With DFT (PBEsol), we obtain for tetragonal K2BeGeTe4 (space group I-4) (+3% (001) biaxial strain, out-of-plane dimension fixed) a frequency of the lowest Γ-point optical mode (negative values denote imaginary frequencies) of 29.36 1/cm, an ε_∞ (isotropic average) of 7.972 and a direction-averaged n(0) of 2.823.
With rigid-ion Morse (force field), we obtain for orthorhombic MgZr2O5 (space group Cmcm) a frequency of the lowest Γ-point optical mode (negative values denote imaginary frequencies) of 64.58 1/cm.
Calculations on hexagonal Nb4Al3 (space group P6/mmm) with PET-MAD-S 1.6 (machine-learned potential) yield a frequency of the lowest Γ-point optical mode (negative values denote imaginary frequencies) of 138.4 1/cm.
With DFT-LDA, we obtain for tetragonal KNaCdTe2 (space group I-4m2) a frequency of the lowest Γ-point optical mode (negative values denote imaginary frequencies) of 57.87 1/cm.
Calculations on orthorhombic mercuric fluoride (space group Pnma) (+3% [100] uniaxial strain, lateral dimensions fixed) with DFT (PBEsol) yield a frequency of the lowest Γ-point optical mode (negative values denote imaginary frequencies) of 20.10 1/cm.
With HSE06 hybrid DFT, we obtain for NbMoPd (space group P4/nmm) (-2% biaxial strain in the (001) plane) a frequency of the lowest Γ-point optical mode (negative values denote imaginary frequencies) of 107.0 1/cm.
With DFT (PBEsol), we obtain for In3Ga3P4Sb2 (space group P3m1) a frequency of the lowest Γ-point optical mode (negative values denote imaginary frequencies) of 25.55 1/cm.
Calculations on monoclinic ordered ZrSe0.75S1.25 (space group Cm) with rVV10 yield a frequency of the lowest Γ-point optical mode (negative values denote imaginary frequencies) of 62.01 1/cm.
With PET-MAD-S 1.6 (machine-learned potential), we obtain for trigonal Pb2HgSe2Te (space group P-3m1) a frequency of the lowest Γ-point optical mode (negative values denote imaginary frequencies) of 26.22 1/cm.
With PET-OMat-S (machine-learned potential), we obtain for hexagonal RbTlS2 (space group P-6m2) a frequency of the lowest Γ-point optical mode (negative values denote imaginary frequencies) of 57.13 1/cm.
Calculations on V5Mo2 (space group I4/mmm) with HSE06 hybrid DFT yield a frequency of the lowest Γ-point optical mode (negative values denote imaginary frequencies) of -35.07 1/cm.
With DFT (PBEsol), we obtain for orthorhombic ZrTiMo2N4 (space group Pmmm) a frequency of the lowest Γ-point optical mode (negative values denote imaginary frequencies) of -196.1 1/cm.